crystal  system  functional  remark  result
reaction tmm* → CH2CCH2* + CH2* on Al-terminated NiAl(100)  tmm: trimethylenemethane  rev-vdW-DF2  not checked against measurements  ΔE_rxn (species adsorbed separately) 0.24 eV
Si3N4/Si(111) interface  N atom (bonded to 1 H at 1.02 Å and 2 Si at 1.67 to 1.72 Å; 5.7 Å from the defect's centre; 1.5 Å into the amorphous Si3N4 from the interface) at an N vacancy (charge -1; 1.2 Å into the amorphous Si3N4 from the interface) in a stack  HSE06 ΔSCF  atoms' shifts narrowly missed their lab check; one small model of the interface  N 1s chemical shift from the average binding energy in the bulk-like region of the amorphous Si3N4 in the absence of the defect -0.18 eV
freestanding (010)-oriented monoclinic ZrO2 (P21/c) thin film with a thickness of 5 cation layers  unpassivated  r2SCAN+rVV10  not checked against measurements; the k-mesh can miss a band edge  E_vac − E_CBM(bulk) averaged over both faces 3.92 eV
baddeleyite-type HfO2  complex of a C atom occupying an O lattice site and a La atom occupying a Hf lattice site, O site surrounded by 3 Hf atoms averaging 2.08 Å away, m_tot(q = +2) = 1 μB, m_tot(q = +1) = 2 μB, q = +2 not in its ground-state configuration  DFT-HSE06  it has rearranged away from the named sites; one charge is never the lowest (negative U)  offset ΔQ of the potential energy curve minima for charge states +2 and +1 3.15 amu^½ Å; maximum atomic displacement between charge states +2 and +1 0.20 Å